Compound, Space group, Theory, Remark, net spin moment [μ_B/atom]
RbKO, R-3m, rev-vdW-DF2, -, 0.00
BaSr₂Cl₆, No. 71, r²SCAN+rVV10, -, 0.00
Na₃TaS₄, No. 217, r²SCAN+rVV10, -, 0.00
Eu₂Au₂Cd, No. 71, r²SCAN, -, 2.88
IrCuSi, No. 62, r²SCAN, -, 0.00
RbCuCl₂F, No. 15, r²SCAN, -, 0.00
Cs2NaNpCl6, Fm-3m, r²SCAN+rVV10, the magnetic order is undecided, 0.40
Pb₂ThGe₂O₈, No. 143, r²SCAN, -, 0.00
NiCr₃O₆, No. 146, r²SCAN+rVV10, -, 0.00
LiDyS₂, No. 166, vdW-DF3-opt2, 4f moments left out, 0.00
K₂Na(OH)₃·6H₂O, No. 35, r²SCAN+rVV10, -, 0.00
TaVH₂Se₄, No. 187, r²SCAN, -, 0.00